Computed values

Task: estimate the r2SCAN+rVV10 result for a PbO/InSe van der Waals heterostructure.
Answer: Eb 10.7 meV/Å^2, vertical distance between the layers 3.66 angstrom and interface dipole -0.201 eV

Task: estimate the r2SCAN+rVV10 result for a BiOBr/GeBi2Te4 van der Waals heterostructure.
Answer: Eb 12.2 meV/Å^2, vertical distance between the layers 3.60 angstrom and interface dipole -0.0427 eV